PBEsol ΔSCF on r2SCAN+rVV10 geometries predicts that a surface O atom (bonded to Si, and to Si of the adsorbate; level with the adsorbate-free surface's top heavy atom) beside the adsorbed product of the step O-H* + SiMe2(NMe2)2 → O-SiMe(NMe2)2* + CH4 on α-cristobalite SiO2(101) with 4.9 single silanols per nm² (coverage 0.61 per nm²) (remark: its lab check passed, but had no case like this; the product may have lower forms) has an O 1s core ionization energy (relative to the vacuum level of the surface with no adsorbate, calibrated using one experimental peak) of 537.62 eV and an oxygen 1s core-electron binding energy shift (ΔCEBE) from the same level in the substrate of -0.32 eV.